First-principles data

gas-phase dissociative ionization e⁻ + La(NHMe)3 → La(NHMe)2⁺ (rearranged) + NHMe + 2 e⁻ by CCSD(T)//ωB97X-D3(BJ) (remark: not checked against measurements) → thermochemical threshold energy at 0 K 8.34 eV
amorphous oxide of In and Zn in the atomic ratio 1:2, O atom (bonded to 2 In and 1 Zn; 2.80 Å from the defect) at an O vacancy with one H 2.6 Å away (charge -1; as H on metal; the missing O was bonded to 2 In and 1 Zn; the metals nearest to the vacant site are Zn at 1.7 Å, In at 1.7 Å, In at 1.9 Å, In at 3.2 Å and Zn at 3.7 Å) by r2SCAN meta-GGA (remark: not checked against measurements; a learned potential made the glass; metals trap two of the electrons, and in HSE06 such forms are almost never as stable as charge +1; without the cell's charged background, about 0.2 eV higher per unit of positive charge; with the core hole its sign may differ) → initial-state O 1s binding-energy shift (relative to its element's mean in the defect-free film) 0.04 eV, initial-state O 1s binding-energy shift (relative to the same atom without the defect) 0.19 eV
decomposition of adsorbed Mo(NH₃)I₃ to adsorbed MoI₃ and NH₃ over the Mo/N-terminated (001) surface of β-Mo₂N by optB88-vdW//rev-vdW-DF2 (remark: the same calculation in rev-vdW-DF2 missed its lab check; close to its periodic image, so may depend on the cell's size; no saddle, as the path falls straight to the products; further bonds break past the saddle) → energy of the proposed path's top above the adsorbed reactant 0.31 eV
Ru(EtCp)2 adsorbed on GaN(0001), with NH2 on three in four of the top Ga atoms and NH3 on the rest, associative (non-dissociative) adsorption at 0.95 nm⁻² by HSE06-D3//r2SCAN+rVV10 (remark: not checked against measurements; the slab has an unscreened polarization field) → adsorption energy (negative if bound) -0.84 eV
IrSi (iridium monosilicide) (space group Pnma), MnP-type phase, cell edges b < a < c, stretched along [010] with zero transverse and shear stresses by r2SCAN meta-GGA (remark: past the first instability in r2SCAN) → transverse strain (along [100], at 30% tensile strain) -3.1 %
cubic zinc-blende AlN with 4.17% of the cations substituted by Ga and 4.17% by La, fully relaxed, single Al₄₄Ga₂La₂N₄₈ SQS by r2SCAN+rVV10 (remark: not checked against measurements) → energy relative to the wurtzite phase 44.2 meV per formula unit
reaction ScCp2Cl* → ScCp2* + Cl* on Al/Sc-terminated Al3Sc(111) precovered with 6.9 CH3 per nm², 2.03 nm² surface supercell by r2SCAN+rVV10//rev-vdW-DF2 (remark: the same calculation in rev-vdW-DF2 missed its lab check on clean surfaces' barriers) → activation barrier from the adsorbed reactant 1.16 eV, energy of the transition state relative to the gas-phase reactant 0.32 eV
intermediate in the aqueous cleavage of the Ge-Ge bond of Ge(OGeH3)(GeH3)2-GeH3 (a cluster model of germanium under its native oxide) by HF, 3 further explicit waters, etchant at 1 mol/L, direct path with no adduct; at this point: with the bond broken and a new group on the center by B3LYP-D4/C-PCM → Ge-Ge distance (bond to the leaving group) 4.057 Å, Ge-F distance (new bond) 1.822 Å, angle between the new bond and the bond to the leaving group 172 degrees
interstitial O at the metastable form of the Σ5 (310)[001] symmetric tilt grain boundary in θ-CuAl2, areal solute density 1/0.91 nm⁻² by RPBE (remark: not checked against measurements; a lower structure may exist; the fracture surfaces are metastable) → Rice-Wang change in the work of separation per solute atom (negative if embrittling) (solute at its most stable site on either fracture surface) -0.33 eV
reaction MoCp(CO)2(NO)* + H* → Mo(CO)2(NO)* + CpH* on Mo(111) by harmonic transition-state theory on RPBE//rev-vdW-DF2 (remark: an adsorbate's ring lies on the surface, and has nearly left its metal; the saddle is only one stage's, and another may be higher; DFT didn't follow the whole path) → log10 of the forward rate constant in s⁻¹ (200 °C, per site at unit coverages) -5.0, log10 of the forward rate constant in s⁻¹ (300 °C, per site at unit coverages) -1.8, log10 of the forward rate constant in s⁻¹ (400 °C, per site at unit coverages) 0.4
amorphous Ga-Zn oxide (Ga:Zn = 1:2), 11 O atoms (those within 4 Å of the defect) at an O vacancy holding one H (charge +1; as H on metal; the missing O was bonded to 1 Ga and 3 Zn; nearest metals Ga at 1.8 Å, Zn at 2.0 Å, Zn at 2.3 Å, Zn at 3.1 Å and Ga at 3.4 Å) by r2SCAN meta-GGA (remark: not checked against measurements; a learned potential made the glass; includes a lasting rearrangement of the glass; without the cell's charged background, about 0.2 eV higher per unit of positive charge) → mean initial-state O 1s binding-energy shift (relative to the same atoms without the defect) 0.25 eV
reaction CuCl* + Al* → AlCl* + Cu* on Al/Cu-terminated η2-CuAl(001) (axes b < c < a) by rev-vdW-DF2 (remark: this method puts whole depositions too far uphill) → reaction energy (each species adsorbed separately) 0.32 eV
hydroxylated α-Al2O3(0001), with 15.3 bridging OH per nm², reaction O-H* + In(acac)3 → O-In(acac)2* + Hacac (first ligand exchange), 1.37 nm² cell by HSE06-D3(BJ)//r2SCAN+rVV10 (remark: r2SCAN+rVV10 missed its lab check on barriers; a higher saddle may lie on the way; crowded by its periodic images) → activation barrier (from the adsorbed state) 1.32 eV, transition-state energy (relative to the separated reactants) -0.69 eV, reverse barrier (from the adsorbed products) 0.33 eV
the reaction Ti(CH3CH(CH3)O)4* → Ti(CH3CH(CH3)O)3* + CH3CH(CH3)O* on Si-terminated C54-TiSi2(111) precovered with 7.7 CH3 per nm², 1.82 nm² cell by RPBE//rev-vdW-DF2 (remark: the surface itself rearranges; an adsorbed state may be short-lived; the layer rearranges into a higher form than its reference, and a lower one may exist; a lower path, on which other bonds change too, may exist; the reactant is unbound in this method, so this means little) → activation barrier from the adsorbed reactant 5.06 eV
β-Si3N4(0001) with 6.0 NH2 and 6.0 NH per nm², reaction N-H* + N-Ti(OiPr)3* → (N)2Ti(OiPr)2* + iPrOH (later ligand exchange; following N-H* + Ti(OiPr)4 → N-Ti(OiPr)3* + iPrOH; the grafted Ti is bonded to one NH of the surface), 1.50 nm² cell by transition-state theory on HSE06-D3(BJ)//r2SCAN+rVV10 (remark: r2SCAN+rVV10 missed its lab check on barriers; may be largely strain; the products lie above the transition state) → log10 of the rate constant of crossing the barrier in s⁻¹ (100 °C) -3.1, log10 of the rate constant of crossing the barrier in s⁻¹ (200 °C) 0.2, log10 of the rate constant of crossing the barrier in s⁻¹ (300 °C) 2.2, log10 of the rate constant of crossing the barrier in s⁻¹ (400 °C) 3.7
aqueous cleavage of the Si-H bond of SiH(CH3)2-H (a cluster model of hydrogen-rich SiC or SiCO) by HF, 1 M etchant, +3 explicit H2O, direct reaction, no adduct formed by LC-ωPBE-D3(BJ)/SMD//B3LYP-D4 (remark: this method missed its lab check) → Gibbs energy barrier at 25 °C (largest rise from the reactants or any minimum reached first) 108.2 kJ/mol, log10 of the Eyring rate per bond in s⁻¹ (25 °C, 1 mol/L of etchant) -6.2
AlN (aluminum nitride), Sc_Al–V_Al complex, charge -2, spin 1/2, about C1 symmetry, nucleus: N with 4 Al at 1.89 to 1.90 Å, 2.89 Å from the atom with the most spin by HSE06 hybrid DFT → isotropic ¹⁴N hyperfine coupling a 4.21 MHz, axial ¹⁴N hyperfine coupling b (A∥ = a + 2b) 2.01 MHz, quadrupole coupling eQVzz/h of ¹⁴N -0.05 MHz, net spin on the atom (in its Voronoi cell) 0.034 electrons, net s spin on the atom (in its PAW sphere) 0.002 electrons, net p spin on the atom (in its PAW sphere) 0.025 electrons
amorphous ZnSnO3, reaction Zn-O + NH3 → Zn-NH2 + H-O of one molecule with one Zn-O bond, at one 1.96 Å bond picked for a low product, with the attacked Zn bonded to 4 O, and the leaving O to 3 Zn and 1 Sn at angles of 98°, 109° and 148° to the bond by rev-vdW-DF2 on r2SCAN+rVV10 geometries (remark: barely checked against measurements; a learned potential made the glass; other bonds change too; probably about 0.2 eV too low, to judge by coupled cluster on molecules; the search is unsure in glasses with a metal; includes the molecule's move from another atom, where it may react more easily; the attacked bond doesn't fully break) → activation barrier (from the molecule's lowest state beside the bond) 1.05 eV
the reaction SiCl* → Cl* + Si* on Si-terminated TaSi2(10-12) precovered with 11.8 Si per nm², 1.53 nm² cell by RPBE//rev-vdW-DF2 (remark: not checked against measurements; the surface itself rearranges; the layer rearranges into a higher form than its reference, and a lower one may exist) → reaction energy (each species adsorbed separately) -0.23 eV
near-interface As dangling bond back-bonded to one Al, one Ga and one In in Al₂O₃/As-terminated In₀.₅Ga₀.₅As(001), 1.1 Å into the In0.5Ga0.5As from interface 1, the upper As-terminated (001) face of In0.5Ga0.5As against Al2O3, total charge 0, reaction: among the atoms of As• + NH3, a step that breaks As-As and N-H and forms As-H and As-N by RPBE + transition-state theory with a kT/h prefactor (remark: one path at one site in one model; a more direct path may be much lower; not checked against measurements) → log10 of the zero-point-corrected forward rate per second (at 125 °C) 1.6, log10 of the zero-point-corrected forward rate per second (at 400 °C) 6.4, log10 of the zero-point-corrected reverse rate per second (at 125 °C) 9.3, log10 of the zero-point-corrected reverse rate per second (at 400 °C) 11.0
H* on Si-terminated NiSi₂(111) with CH₂CHCH₂* preadsorbed at a coverage of 5.2 nm⁻², 1.15 nm² surface supercell by rev-vdW-DF2 (remark: the surface itself rearranges; the layer has a lower arrangement that the search missed; the search may have missed a lower arrangement of the layer) → net Bader charge on the adsorbate -0.66 e, work function change on adsorption -0.03 eV, highest harmonic wavenumber of the adsorbate 1939 cm-1
ordered Mg₀.₁₂₅Zn₀.₈₇₅Se (space group F4̄3m), P_Mg, ordered alloy by HSE06 hybrid DFT → distance from the P atom to its nearest neighbour, Se (charge +3) 2.25 Å, displacement of the P atom from the lattice site (charge +3) 0.00 Å, distance from the P atom to its nearest neighbour, Se (charge +2) 2.33 Å, displacement of the P atom from the lattice site (charge +2) 0.03 Å, distance from the P atom to its nearest neighbour, Se (charge +1) 2.39 Å, displacement of the P atom from the lattice site (charge +1) 0.12 Å
α-quartz SiO2(10-10) with 7.6 vicinal silanols per nm², reaction O-H* + Si2Cl6 → O-Si(SiCl3)Cl2* + HCl (first ligand exchange; SiCl3 = trichlorosilyl), 1.31 nm² cell by HSE06-D3(BJ)//r2SCAN+rVV10 (remark: not checked against measurements) → adsorption energy before reaction (negative if bound) -0.64 eV, reaction energy (from the separated reactants to the separated products) -0.36 eV, reaction energy (from the separated reactants to the separated products, at the best site found) -0.44 eV, reaction energy (from the separated reactants to the adsorbed products, before desorption) -0.41 eV, desorption energy of the gaseous product 0.05 eV
CpCo(CO)2/Ti(0001) (bare surface), associative (non-dissociative) adsorption at 0.84 nm⁻² by r2SCAN+rVV10 (remark: partly dissociated, with a bond stretched by over 18%; may include a change of the slab's magnetic state; the slab's magnetism is unchecked; the slab's magnetism is probably much exaggerated) → deformation energy of the adsorbate 12.40 eV, interaction energy of the deformed adsorbate and surface -21.88 eV